* ordered Sn0.25Ge0.25Si0.5O2 in Imm2, -2% biaxial strain parallel to (010): DFT-r2SCAN CBM effective mass 0.35 mₑ